1. unsaturated bond on a Si atom bonded to three O atoms, close to the interface of SiO2 on Si0.75Ge0.25(001) strained to match Si, 3.6 Å into the amorphous SiO2 from interface 2, total charge 0, reaction: Si• + H2O → Si-OH + H: r²SCAN + harmonic transition-state theory (remark: one path at one site in one model; the bonds that change differ from those named; the released atom ends up bonded, not free; more than one step, with one saddle converged; only H's modes are counted; no tunnelling; not checked against measurements) kr,H/kr,D at 125 °C 4.0, kr,H/kr,D at 400 °C 2.2
2. N vacancy in the near-interface region of Si3N4 on polar-face Al0.25Ga0.75N, 3.9 Å into the Al0.25Ga0.75N from interface 1, the metal face, (0001), of Al0.25Ga0.75N against Si3N4, total charge +1, reaction: the N vacancy + H2 → 2 H on its cations: r²SCAN + harmonic transition-state theory (remark: one path at one site in one model; only H's modes are counted; no tunnelling; not checked against measurements) kr,H/kr,D at 125 °C 1.1, kr,H/kr,D at 400 °C 1.2